DFT results

Q: What does PBE+D3(BJ) give for a neutral S_Se center (site 2 of 5) in Sn₃SSe₅ in P3m1, #156 (36-atom cell, μ_i = μ_i(pure element))?
A: The defect formation energy is -0.28 eV.

Task: estimate the SevenNet-l3i5 (machine-learned potential) result for a neutral V_Nb center (site 2 of 2) in MoWNb₂Se₈ in Pmm2, #25 (24-atom cell, μ_i = μ_i(pure element)) (remark: doubtful: it includes the strain energy of another functional's geometry).
Answer: defect formation energy 3.91 eV

Q: What does PBE give for a neutral V_C center (3-fold site) in NbSiC₂ in R3m, #160 (28-atom cell, μ_i = μ_i(pure element))?
A: The defect formation energy is 1.43 eV.

Task: estimate the SevenNet-0 (machine-learned potential) result for a neutral V_O center (next to 6 Zn) in ordered Mg₀.₅Zn₀.₅O in R-3m, #166 (32-atom cell, μ_i = μ_i(pure element)).
Answer: defect formation energy 4.72 eV

Task: estimate the PBE+D3(BJ) result for a neutral V_S center in Ga₂In₂SSe₃ in P3m1, #156 (32-atom cell, μ_i = μ_i(pure element)).
Answer: defect formation energy 3.38 eV

Task: estimate the AM05 result for a neutral C interstitial in TiNbB4 in P6/mmm (24-atom cell, from the pure elements) (remark: doubtful: it includes the strain energy of another functional's geometry).
Answer: defect formation energy 5.69 eV

Q: What does MACE-MPA-0 (machine-learned potential) give for a neutral Liᵢ center in Mg₂GeO₄ in P-3m1, #164 (28-atom cell, μ_i = μ_i(pure element))?
A: The defect formation energy is -1.11 eV.

Q: What does r2SCAN give for a neutral C_N center in Zr₂CN in P4/mmm, #123 (32-atom cell, μ_i = μ_i(pure element))?
A: The defect formation energy is 1.70 eV.